DFT results

crystal  symmetry  case  theory  ¹¹B isotropic HFCC [MHz]  dipolar hyperfine coupling T of ¹¹B (A∥ = a$_{iso}$ + 2T) [MHz]  ¹¹B quadrupolar coupling constant C$_Q$ [MHz]  N↑ − N↓ in the atom's Voronoi cell [electrons]
h-BN  P6$_3$/mmc  beryllium dopant on a boron site complexed with a beryllium dopant on a boron site, at the measured lattice, charge -1, spin 1/2, about C2 symmetry, nucleus: B with 3 N at 1.41 to 1.47 Å, 2.86 Å from the atom with the most spin, mean of 2 alike  PBEsol on HSE06 geometries  -3.61  0.43  3.48  0.005